Computed values

When LiGd4CuO8 in Cmmm is calculated with DFT (r2SCAN), the bulk modulus B is 136 GPa.
We ran DFT (r2SCAN) on CaNb2O6 in P21/c and found that its bulk modulus B is 129 GPa.
Measurements on GeO2 (rutile type, P42/mnm) find a bulk modulus of 250 GPa. When GeO2 in I-42d is calculated with DFT (r2SCAN), the bulk modulus B is 28 GPa.
When La4Ni2InB6 in R-3m is calculated with DFT (PBEsol), the bulk modulus B is 90 GPa.